DFT results

* rutile TiO2 with 1 Al for Ti and 1 interstitial Li in 8 formula units, lowest arrangement found, stress-free, space group P1, the ideal rutile cell's axes a ≤ b: GGA-PBEsol (remark: the same calculation in PBEsol on the r2SCAN+rVV10 structure missed its lab check) electronic dielectric constant along a 6.14, ε∞ along b 6.26, clamped-ion dielectric constant in the c direction 7.42
* beta-trisilicon tetranitride in P6_3/m, #176, Ti in an interstitial position, spin magnetic moments of 2 and 1 μB in charge states 0 and -1, respectively, metastable in charge state -1: HISS (remark: one charge is never the lowest (negative U); this method missed its lab check) transition level ε(0/-) measured from the VBM 6.39 eV, transition level ε(0/-) measured down from the CBM 0.23 eV